PBEsol predicts that TiVO$_{4}$ (Pc) (biaxially strained by -1.5% in the (010) plane) has a magnetic moment of 0.17 μ_B/atom. PET-OMAD-S (machine-learned potential) predicts that Pt$_{3}$NiSi$_{4}$ (Pm) (biaxially strained by -1% in the (001) plane) has a total energy per atom referenced to zero strain of 2.326 meV atom⁻¹ and a mean biaxial stress (tension positive) of -2.726 GPa.